Simulation summary

a Pt/6H-SiC(000-1) stack was studied in r²SCAN, where its interfacial energy equals -1.76 J/m^2.

Within r²SCAN+rVV10 with HSE06 band edges, the GaN(110) (F-43m)/PbSe(110) (Fm-3m) interface is found to have a VBO (GaN − PbSe) of -1.30 eV.

amorphous Nd2O3 on 4H-SiC was studied in r²SCAN (remark: a learned potential made the glass), where its mass density of the insulator equals 6.466 g/cm³ and its gate dielectric optical permittivity ε<sub>opt</sub> equals 4.085.

Within r²SCAN+rVV10, the Ir<sub>4</sub>Si<sub>5</sub>(001) (P2<sub>1</sub>/m)/Sb<sub>2</sub>S<sub>3</sub>(100) (Pnma) interface is found to have a minimum atom–atom distance between film and substrate of 2.10 Å and an interface dipole potential of -0.64 eV.